Computed values

Li2MgPd2 [I4/mmm], (001) surface / r²SCAN / r²SCAN ΔE_ads(H): -0.48 eV / r2SCAN Ead(CO): -0.75 eV / E_ads(H) − E_ads(CO) (r²SCAN): 0.27 eV
Rh7In3 [C2/m], (11-2) surface / r²SCAN / r²SCAN ΔE_ads(H): -0.80 eV / r²SCAN ΔE_ads(S): -2.29 eV / r2SCAN-calculated ΔΔE_ads(H − S): 1.49 eV
IrZn2 [I4/mmm], (001) surface, slab: large / r²SCAN / r²SCAN ΔE_ads(H): -0.02 eV
rhombohedral Ag6Al10B [R3m], (01-12)-oriented surface, slab: large / r²SCAN / r²SCAN ΔE_ads(H): -0.14 eV / r²SCAN ΔE_ads(N): -1.73 eV / r2SCAN-calculated ΔΔE_ads(H − N): 1.59 eV
orthorhombic nickel monophosphide (NiP) [Cmc2_1], slab: large / r²SCAN / r²SCAN ΔE_ads(H): -0.21 eV / r2SCAN-calculated ΔΔE_ads(H − S): 0.31 eV
orthorhombic ZrCuSi [Pnma], (210)-oriented surface, slab: large / r²SCAN / r²SCAN ΔE_ads(H): -0.59 eV
tetragonal BaNi2AsP [I4mm], (001)-oriented surface, slab: large / r²SCAN / r²SCAN ΔE_ads(H): 0.02 eV / r2SCAN Ead(CO): -1.02 eV / E_ads(H) − E_ads(CO) (r²SCAN): 1.04 eV
cubic YNi7O12 [Im-3], (110)-oriented surface / r²SCAN / r²SCAN ΔE_ads(H): -1.88 eV
Cu2VI5 [Cm], (201) surface / r²SCAN / r²SCAN ΔE_ads(H): 0.29 eV
Ti3AlGeSi4 [I41/amd], (1118) surface, slab: large / r²SCAN / r²SCAN ΔE_ads(H): -0.36 eV
Ta3Au [R-3m] / r²SCAN / r²SCAN ΔE_ads(H): -1.11 eV
trigonal Ni12Zn9Sn2Ge [P-3m1] / r²SCAN / r²SCAN ΔE_ads(H): -0.68 eV / r²SCAN ΔE_ads(O): 0.06 eV / r2SCAN-calculated ΔΔE_ads(H − O): -0.73 eV
Sc6HfSe8 [Fm-3m], (100) surface, slab: large / r²SCAN / r²SCAN ΔE_ads(H): -0.34 eV
cubic In32GeBi30Te [P-43m], (110)-oriented surface / r²SCAN / r²SCAN ΔE_ads(H): 0.59 eV / r²SCAN ΔE_ads(Cl): -0.80 eV / r2SCAN-calculated ΔΔE_ads(H − Cl): 1.39 eV
monoclinic Ta8Mo4AsSe23 [Cm], (001)-oriented surface / r²SCAN / r²SCAN ΔE_ads(H): -0.69 eV
Na4RuIr3Ge4 [P-4m2], (001) surface / r²SCAN / r²SCAN ΔE_ads(H): -0.24 eV / r2SCAN Ead(CO): -0.42 eV / E_ads(H) − E_ads(CO) (r²SCAN): 0.19 eV